Simulation summary

B2GP-PLYP-D3(BJ)//ωB97X-D3(BJ) gives the reaction W(CO)2(N2)(g) → W(CO)(N2)(g) + CO(g) (remark: not checked against measurements; a ground state's spin is unsure) a bond dissociation energy at 0 K of 3.33 eV.

CCSD(T)//ωB97X-D3(BJ) predicts that the gas-phase dissociation ZrCpMe2 → ZrCpMe + CH3 (remark: not checked against measurements) has a bond dissociation energy at 0 K of 2.98 eV.